Ta2O5 (Cmmm), (010) surface, 13.1 Å film | DFT-PBEsol | electron affinity 4.93 eV [observed: Ta2O5 (phase not stated): electron affinity 3.2 eV]
KSbO3 (R-3) | HSE06@PBE | calculated band gap 4.24 eV
Pb$_{2}$CO$_{3}$Br$_{2}$ (P4/mbm), Te substitutional on Br (13-fold site), substitution level 1/8 | DFT (LDA) (remark: doubtful: the moment doesn't fit the electron count, so bands are partly filled on this k-mesh) | calculated widest gap near the Fermi level 1.793 eV | calculated gap between filled and empty levels 0.000 eV
MgSiO$_{3}$ (magnesium metasilicate) (C2/m), (100) facet, d$_{slab}$ = 20.7 Å | DFT (LDA) | ionization potential 6.86 eV
TaVCN (Cm) | DFT-PBE | energy of formation -0.64 eV per atom
AlCu, (001) slab, approximately 13 Å thick, indexed in the ordered unit cell, with Ag on the outermost Cu sites | DFT-PBE | work function 4.05 eV
SiGe2N4 (P21/m) | DFT-PBEsol | mean electronic relative permittivity 4.856 | long-wavelength refractive index (mean over directions) 2.204
A-gadolinium oxide(0001), d$_{slab}$ = 6.0 Å | rigid-ion Morse (force field) | surface energy 0.55 J/m²